Computed values

Within r²SCAN molecular dynamics, the recoil ejection of Ga(OH) from the surface of OH/H-terminated GaN(10-10) surface, with one OH atop every topmost Ga and one H atop every topmost N (single trajectory, recoil energy 12.06 eV, whole Ga(OH) group kicked along the outward surface normal, 3 Ga–N bonds to the surface, group's Ga atom 2.15 Å below the topmost atom, 0.99 nm² cell, 0 K) is found to have an instantaneous restoring force experienced by the Ga(OH) moiety at time 10.3 fs of 4.51 eV/Å, an instantaneous restoring force experienced by the Ga(OH) moiety at time 20.8 fs of 5.55 eV/Å, an instantaneous restoring force experienced by the Ga(OH) moiety at time 34.3 fs of 5.19 eV/Å, an instantaneous restoring force experienced by the Ga(OH) moiety at time 50.8 fs of 3.77 eV/Å, an instantaneous restoring force experienced by the Ga(OH) moiety at time 73.3 fs of 2.36 eV/Å and an instantaneous restoring force experienced by the Ga(OH) moiety at time 103.3 fs of 0.72 eV/Å.

Ag solute in molybdenum carbide MoC in P-6m2 (element-rich limits at μi = μi(pure element) or where a vacancy formation energy reaches zero, other compounds neglected) was studied in r2SCAN (remark: this method missed its lab check), where its equilibrium activation energy for diffusion by the Mo vacancy mechanism, relative to its most stable site (Mo-rich limit) equals 8.43 eV and its equilibrium Ea for Mo-vacancy-assisted diffusion from the ground-state site, C-rich equals 8.00 eV.

Within DD-PBE0 on HSE06 geometries, Be at the Si position next to vanadium at the Si position in 4H-SiC (4H polytype, charge -2, spin 1/2, on the hexagonal site of Si and the quasi-cubic site of Si, about Cs symmetry, nucleus: Si with 4 C at 1.87 to 1.91 Å, 3.21 Å from the atom with the most spin, mean of 2 alike) (remark: the isotropic part lacks core polarization) is found to have an isotropic hyperfine interaction with the ²⁹Si nucleus of -27.3 MHz and a ²⁹Si anisotropic HFCC A_aniso (A∥ = A_iso + 2A_aniso) of -1.45 MHz.

A nearest-neighbor C_Al–V_O pair in alpha-Al2O3 in R-3c (total magnetic moment 0 μB for q = +1 and 1 μB for q = 0, metastable configuration at q = 0) was studied in DD-r²SCAN (remark: one charge is never the lowest (negative U); such values missed their lab check), where its reorganisation energy λ for q = +1, starting at the q = 0 equilibrium geometry equals 1.78 eV, its mean number of phonons emitted (Huang–Rhys factor) on relaxing in charge state +1 from the charge 0 geometry equals 21, its effective phonon frequency ħΩ for charge state +1 in the +1/0 configuration coordinate diagram equals 79 meV, its reorganisation energy λ for q = 0, starting at the q = +1 equilibrium geometry equals 1.69 eV, its mean number of phonons emitted (Huang–Rhys factor) on relaxing in charge state 0 from the charge +1 geometry equals 23 and its effective phonon frequency ħΩ for charge state 0 in the +1/0 configuration coordinate diagram equals 67 meV.

Within HSE06 ΔSCF on r²SCAN+rVV10 geometries, a Si atom (bonded to 2 H and 2 N) of intact adsorbed SiH2(NMe2)2 on amorphous HfO2 with a surface OH density of 6.7 nm⁻² (0.84 nm⁻² coverage) (remark: its lab check passed, but had no case like this; one small patch, and a learned potential made the glass) is found to have a Si 2p3/2 core-level binding energy (CLBE, from the surface's pre-adsorption vacuum level, aligned to one measured peak) of 105.93 eV.

Within TASK on r²SCAN geometries, In2O3:P (Ia-3, 6.25% of In sites, [P] = 1.9×10²¹ cm⁻³) (neutral dopant in a periodic supercell, site coordinated by 6 O, undoped r2SCAN lattice parameters, site symmetry 2, without SOC) (remark: the same calculation in HSE06 missed its lab check; the host is distorted throughout the cell) is found to have a calculated band gap change of the undoped host at the same electron concentration in a jellium background of -0.197 eV, an increase in the optical gap ΔEg,opt (undoped host, equal electron density in jellium) of 2.093 eV, an optical effective mass of the undoped host with the same number of electrons added in a jellium background of 0.704 m_0 and an unscreened ωp of the jellium-compensated pristine host at equal electron concentration of 2.73 eV.

the reaction Mo((CH3)3CN)2(N(CH3)2)2* → Mo(CH3C(CH2)(CH3)N)((CH3)3CN)(N(CH3)2)2* + H* on Si-terminated tetragonal MoSi2(112) precovered with 19.4 Mo per nm² (A = 1.65 nm²) was studied in optB88-vdW//rev-vdW-DF2 (remark: the same calculation in rev-vdW-DF2 missed its lab check on clean surfaces' barriers), where its apparent activation energy relative to the gas-phase reactant equals -5.39 eV.

Interstitial C next to a vacancy of Ru in RuAl in Pm-3m was studied in PBEsol (remark: not checked against measurements), where its ΔEf relative to the most stable C site (Ru-rich limit set by E_f = 0 for a native defect) equals 2.26 eV, its ΔEf relative to the most stable C site (Al-rich limit set by E_f = 0 for a native defect) equals 1.12 eV and its formation energy relative to the most stable C site, at the midpoint of the chemical potential range equals 1.69 eV.

Hf randomly substituted for W in W in Im-3m (12.0 defects per 100 lattice sites, static lattice, directionally averaged) was studied in PBEsol + Kubo-Greenwood (remark: spin-orbit coupling, which is left out, would probably raise it), where its residual electrical resistivity equals 16.4 μΩ-cm and its residual electrical resistivity normalized by defect concentration equals 1.4 μΩ cm per % of sites.

Within DD-r²SCAN, the point defect Ta_i in zincblende GaAs in F-43m (spin magnetic moments of 2 and 1 μB in charge states +1 and 0, respectively) (remark: such values missed their lab check) is found to have a reorganisation energy λ for q = +1, starting at the q = 0 equilibrium geometry of 0.20 eV, a mean number of phonons emitted (Huang–Rhys factor) on relaxing in charge state +1 from the charge 0 geometry of 17, an effective phonon frequency ħΩ for charge state +1 in the +1/0 configuration coordinate diagram of 11 meV, a reorganisation energy λ for q = 0, starting at the q = +1 equilibrium geometry of 0.19 eV, a mean number of phonons emitted (Huang–Rhys factor) on relaxing in charge state 0 from the charge +1 geometry of 15 and an effective phonon frequency ħΩ for charge state 0 in the +1/0 configuration coordinate diagram of 12 meV.

An O atom (bonded to 1 In and 3 Ga at 1.88 to 2.39 Å) in amorphous In-Ga-O with In:Ga = 1:2 (quenched, defect-free, sample ID 3) was studied in r2SCAN (remark: such values missed their lab check; a learned potential made the glass), where its ¹⁷O C_Q equals 2.62 MHz and its electric-field-gradient (EFG) asymmetry η equals 0.52.

Within r²SCAN+rVV10, the etch step (*Si)2SiBr2 + Cl(g) → (*Si)SiBr2Cl + *Si• (Cl• breaking the Si-Si back bond; once the site has reacted with 1 Br2) on Si(100)-(2×1), with one Br on each dimer atom (1.18 nm² cell) (remark: includes the strain of a crowded layer; its electronic state is in doubt; one ligand starts as a bridge to another atom; other bonds change too; without the halogen atom's spin-orbit coupling) is found to have a ZPE correction to the transition-state energy (vs. separated reactants) of 0.00 eV.